Computed values

a collision-limit estimate on PBE0-D3(BJ) run on gas-phase reaction PBr2 → PBr + Br (remark: not checked against measurements) finished: upper limit of log10 k∞ (k∞ in s⁻¹) at 200 °C = -13.9, upper limit of log10 k∞ (k∞ in s⁻¹) at 300 °C = -8.7, upper limit of log10 k∞ (k∞ in s⁻¹) at 400 °C = -5.1
a collision-limit estimate on ωB97M-V//PBE0-D3(BJ) run on gas-phase reaction TeCl(SMe) → TeCl + SMe (remark: not checked against measurements; spin-orbit coupling is treated only roughly) finished: upper limit of log10 k∞ (k∞ in s⁻¹) at 200 °C = -5.9, upper limit of log10 k∞ (k∞ in s⁻¹) at 300 °C = -1.8, upper limit of log10 k∞ (k∞ in s⁻¹) at 400 °C = 1.0